Within r²SCAN, an O atom (bonded to 2 In, 1 Ga and 1 Zn; 2.86 Å from the defect) at interstitial H (charge -1; as H on metal; nearest metals In at 1.9 Å, In at 2.0 Å, Ga at 2.7 Å, Ga at 2.8 Å and Zn at 3.0 Å) in amorphous InGaZnO4 generated with a cooling rate of 3 K/ps (remark: such values missed their lab check; a learned potential made the glass; usually not the lowest form at this charge) is found to have a ¹⁷O quadrupole coupling C_Q (eQV_zz/h) of 1.80 MHz and a ηQ of 0.61.